Simulation summary

r2SCAN meta-GGA run on DySc2Bi in Cmcm (remark: 4f moments left out) finished: net spin moment = 0.00 μB/atom
r2SCAN meta-GGA run on Ba7Cu5 in C2/m finished: net spin moment = 0.00 μB/atom
r2SCAN meta-GGA run on ZnInAlO4 in Cmcm finished: net spin moment = 0.00 μB/atom
r2SCAN meta-GGA run on ordered Ta0.2Nb0.8C in Immm finished: net spin moment = 0.00 μB/atom
r2SCAN meta-GGA run on CaFe4Al8 in I4/mmm finished: net spin moment = 0.61 μB/atom
r2SCAN meta-GGA run on Na2CuO2 in Immm finished: net spin moment = 0.00 μB/atom
r2SCAN meta-GGA run on Ru2SiB2 in Cmmm finished: net spin moment = 0.00 μB/atom
r2SCAN meta-GGA run on Pr5Os2Ag in I4/mcm (remark: 4f moments left out) finished: net spin moment = 0.00 μB/atom
r2SCAN meta-GGA run on PrGaC in Cmcm (remark: 4f moments left out) finished: net spin moment = 0.00 μB/atom
r2SCAN meta-GGA run on Ba4PdO6 in R-3c finished: net spin moment = 0.00 μB/atom
r2SCAN meta-GGA run on Al2SiSe in I-42d finished: net spin moment = 0.00 μB/atom
r2SCANh run on Pb4SnTeS4 in R3m finished: net spin moment = 0.00 μB/atom